Simulation summary

Within PBEsol, a TiV5(122) slab (P-1) is found to have a work function of 4.62 eV.